DFT results

formula; space group; case; theory; remark; substitutional energy [eV]
Ba₃Pt₇B₂; C2/m, no. 12; C_B, 1 out of 6; vdW-DF2; doubtful: it includes the strain energy of another functional's geometry; 1.0